Simulation summary

Task: estimate the DFT (PBEsol) result for CdAs2 (space group I4122) (carriers: holes, per-atom: 0.1).
Answer: superconducting transition temperature at a doping of 0.1 holes per atom 8.0 K, superconducting transition temperature from anisotropic theory with 0.1 holes per atom 8.2 K, electron-phonon coupling strength at a hole concentration of 0.1 per atom 1.21 and logarithmic average phonon frequency ω_log at 0.1 holes per atom 7.4 meV

Task: estimate the DFT (PBEsol) result for AgSCN (space group R3m) (carriers: holes, per-atom: 0.1).
Answer: superconducting transition temperature at a doping of 0.1 holes per atom 0.0 K, superconducting transition temperature from anisotropic theory with 0.1 holes per atom 0.0 K, electron-phonon coupling strength at a hole concentration of 0.1 per atom 0.31 and logarithmic average phonon frequency ω_log at 0.1 holes per atom 9.1 meV